H2 adsorbed on bare rutile SnO2(110), coverage 0.78 per nm², intact
functional: r2SCAN+rVV10
remark: at best metastable, as a reacted form is lower in r2SCAN+rVV10
total Bader charge summed over the adsorbate atoms, net of nuclear charge: 0.03 e
vacuum level shift ΔE_vac due to adsorption: -0.14 eV